{"formula": "CoNi₃Pt₄", "sg": "No. 139", "xc": "PBEsol", "mixing energy relative to CoPt and NiPt in the P4/mmm structure [meV/atom]": 3.571}